SiGe (space group Ama2), (010) surface, 16.6 Å film, hydrogen-capped; DFT-PBEsol; distance between the slab's top and bottom atomic planes, not counting H 15.29 Å; minimum interatomic distance excluding H atoms 2.343 Å
diamond cubic elemental silicon (space group Fd3̄m, cubic), (110)-oriented surface, 15.4 Å film, hydrogen-capped; DFT-PBEsol; distance between the slab's top and bottom atomic planes, not counting H 13.43 Å; minimum interatomic distance excluding H atoms 2.345 Å